PdNi2Si4 (space group R-3m, #166) by vdW-DF-cx → density of states within about 0.2 eV of the Fermi energy 0.267 states/eV per atom
AgMnBr3 (space group C2/m, #12) by LDA → theoretical widest DOS gap near the Fermi level EF 1.485 eV, theoretical HOMO-LUMO gap 1.485 eV
Hf2AlN (space group R-3m, #166), neutral Al interstitial (Al_i), supercell size: 28 atoms, reference: pure elements by HSE06 (remark: doubtful: it includes the strain energy of another functional's geometry) → formation energy E_f 2.57 eV
Ge2N2O (space group Cm, #8), substitutional Na on the Ge site (Na_Ge), substitution level 1/12 by LDA (remark: doubtful: it includes the strain energy of another functional's geometry) → substitutional energy 6.98 eV
MAX-phase Ti2AlN, substitutional Na on the Ti site (Na_Ti), substitution level 1/16 by r2SCAN → density of states within about 0.4 eV of the Fermi energy 0.415 states/eV per atom
NaCu4SeS3 (space group P3m1, #156) by PBEsol → density of states within about 0.4 eV of the Fermi energy 0.265 states/eV per atom
Ba2LaNbO6 (space group I4/m, #87), neutral missing O atom (v_O) (6-fold site), supercell of 40 atoms by PBEsol (remark: doubtful: the moment doesn't fit the electron count, so bands are partly filled on this k-mesh) → net spin magnetic moment per cell 1.333 μ_B, largest on-site spin moment 0.061 μ_B
Ca2Cu4Si3P (space group P4mm, #99), substitutional Se on the P site (Se_P), substitution level 1/4 by r2SCAN → a-axis length 4.018 Å, c 9.960 Å, average bond length at the dopant site (5 nearest neighbors) 2.646 Å, change in cell volume per atom 1.553 %
WPtNi2 (space group I-4m2, #119), (1 0 0)-oriented surface, 3.6 Å thick film by HSE06 → density of states within about 0.2 eV of the Fermi energy 0.449 states/eV per atom
Hf6ZrCN6 (space group Cm), O substituting for N (site 2 of 6), 1 in 18 by HSE03 → density of states within about 0.4 eV of the Fermi energy 0.245 states/eV per atom
Rb2SbSnH (space group P21/m, #11) by B1WC → theoretical bandgap 1.00 eV
CaTi2O4-type magnesium aluminium oxide, substitutional Pt on the Al site (Pt_Al), substitution level 1/12 by LDA (remark: doubtful) → theoretical widest DOS gap near the Fermi level EF 1.663 eV